Computed values

compound	space group	functional	remark	energy of mixing from HfO2 and SnO2 in the P42/nmc structure [meV/atom]
HfSn3O8	I-42m	HSEsol	doubtful: it includes the strain energy of another functional's geometry	-11.02